{"compound": "trigonal SnSi₂", "space_group": "P3m1", "method": "r2SCAN meta-GGA", "lattice constant a [Å]": 4.114, "length of lattice vector c [Å]": 10.11, "crystallographic density D_x [g/cm³]": 3.917, "mean NN distance [Å]": 2.471}
{"compound": "tetragonal zirconium germanate", "space_group": "P4/mmm", "method": "SevenNet-l3i5 (machine-learned potential)", "formation energy per atom [eV per atom]": -2.09}
{"compound": "Nb3AlC2", "space_group": "P63/mmc", "system": "+1% biaxial strain in the (0001) plane", "method": "optB88-vdW", "density of states within about 0.4 eV of the Fermi energy [states/eV per atom]": 0.326}
{"compound": "NbZn2", "space_group": "Fd-3m", "method": "DFT (PBE)", "lowest zone-center optical phonon frequency (negative if imaginary) [cm^-1]": 90.41}
{"compound": "trigonal Ru₆Rh₇Co", "space_group": "P3m1", "system": "(0001) plane strained biaxially by +2%", "method": "DFT (PBEsol)", "net magnetic moment μ [μB per atom]": 0.11}
{"compound": "rhombohedral Al₄HfZrC₅", "space_group": "R3m", "method": "PET-MAD-S 1.6 (machine-learned potential)", "lowest zone-center optical phonon frequency (negative if imaginary) [cm^-1]": 101.7}
{"compound": "orthorhombic Ir₃Co", "space_group": "Cmmm", "system": "(001) plane strained biaxially by +1.5%", "method": "DFT (PBE)", "density of states within about 0.4 eV of the Fermi energy [states/eV per atom]": 1.198, "largest atomic spin magnetic moment [μB]": 1.522}
{"compound": "tetragonal Sr₂BiAsO₆", "space_group": "I4/m", "method": "DFT (PBEsol)", "calculated bandgap [eV]": 1.48}
{"compound": "orthorhombic HfTi₃Si₈", "space_group": "Amm2", "method": "DFT (PBEsol)", "density of states within about 0.4 eV of the Fermi energy [states/eV per atom]": 0.284}
{"compound": "SnGeSi6O16", "space_group": "C2", "system": "-1% biaxial strain in the (010) plane", "method": "rigid-ion Morse (force field)", "strain energy [meV/atom]": 0.287, "avg. in-plane stress (+ = tension) [GPa]": -0.297}
{"compound": "β-tin telluride", "method": "r2SCAN meta-GGA", "bulk modulus B_0 [GPa]": 44, "observed": "bulk modulus 44.7 GPa (cubic, single crystal, 150 K, from single-crystal elastic constants)"}
{"compound": "tetragonal KInSe₂", "space_group": "P4̄m2", "method": "r2SCAN meta-GGA", "remark": "without LO-TO splitting", "highest phonon wavenumber at q = 0 (without LO–TO splitting) [cm^-1]": 220}